First-principles data

1. monoclinic Cd₂Cu₄Ge₂SSeTe₆ (space group Cm): HSE06 hybrid DFT formation energy from the elements -0.34 eV per atom
2. orthorhombic CoZr₃ (space group Cmcm): SevenNet-l3i5 (machine-learned potential) formation energy from the elements -0.23 eV per atom
3. hexagonal Al₃Ge₂NiY₃ (space group P6̄2m): vdW-DF (remark: doubtful: it includes the strain energy of another functional's geometry) formation energy from the elements -0.74 eV per atom
4. trigonal MoRu₆W (space group P3̄m1): PET-OMAD-S (machine-learned potential) formation energy from the elements -0.08 eV per atom
5. tetragonal AcOPZn (space group P4/nmm): mBEEF (remark: doubtful: it includes the strain energy of another functional's geometry) formation energy from the elements -2.02 eV per atom
6. U4ReOsAl6 (space group P-3m1): SevenNet-l3i5 (machine-learned potential) formation energy from the elements -0.25 eV per atom
7. cubic AuCu₃In₄Zr₄ (space group P4̄3m): DFT (PBEsol) formation energy from the elements -0.34 eV per atom
8. orthorhombic BGa₃P₄ (space group Amm2): PBEsol+D3 (remark: doubtful: it includes the strain energy of another functional's geometry) formation energy from the elements -0.14 eV per atom
9. tetragonal LuO₈Ta₂Y (space group I4̄): MACE-MPA-0 (machine-learned potential) formation energy from the elements -3.43 eV per atom
10. LiScSi2O6 (space group C2/c): MS-PBEl (remark: doubtful: it includes the strain energy of another functional's geometry) formation energy from the elements -2.91 eV per atom
11. monoclinic As₂Ca₄CdMgP₂ (space group Cm): WC (remark: doubtful: it includes the strain energy of another functional's geometry) formation energy from the elements -1.02 eV per atom
12. cubic AlNiPdRh (space group F4̄3m): TM (remark: doubtful: it includes the strain energy of another functional's geometry) formation energy from the elements -0.50 eV per atom
13. Mg2Pd5Ag3Au2 (space group Cm): r2SCAN meta-GGA formation energy from the elements -0.34 eV per atom
14. CaScTiPt2 (space group I-4m2): r²SCAN-L (remark: doubtful: it includes the strain energy of another functional's geometry) formation energy from the elements -0.90 eV per atom
15. monoclinic AgBa₂In₂ (space group C2/m): DFT (PBEsol) formation energy from the elements -0.40 eV per atom
16. orthorhombic AlBaPd₂ (space group Pmmn): PET-MAD-S 1.6 (machine-learned potential) formation energy from the elements -0.77 eV per atom
17. tetragonal As₄BeCdSn₂ (space group I4̄): HSE06 hybrid DFT formation energy from the elements -0.21 eV per atom
18. cubic Ba₄OS₃ (space group P4̄3m): MACE-MPA-0 (machine-learned potential) formation energy from the elements -1.97 eV per atom
19. monoclinic Pb₃S₄SeSn₃Te (space group Cm): MS-B86bl (remark: doubtful: it includes the strain energy of another functional's geometry) formation energy from the elements -0.34 eV per atom
20. triclinic Al₄As₃B₂N₂P (space group P1): LAK (remark: doubtful: it includes the strain energy of another functional's geometry) formation energy from the elements -0.49 eV per atom
21. tetragonal Ac₄Cu₄O₄SSe₃ (space group I4mm): r2SCAN meta-GGA formation energy from the elements -2.24 eV per atom
22. FeCo5Pt6 (space group P4/mmm): r2SCAN meta-GGA (remark: doubtful: it includes the strain energy of another functional's geometry) formation energy from the elements -0.18 eV per atom
23. In6P4SbAs (space group C222): SevenNet-0 (machine-learned potential) formation energy from the elements -0.18 eV per atom
24. tetragonal AgIn₂Sn₂ (space group I4mm): HSE06 hybrid DFT (remark: doubtful: it includes the strain energy of another functional's geometry) formation energy from the elements 0.08 eV per atom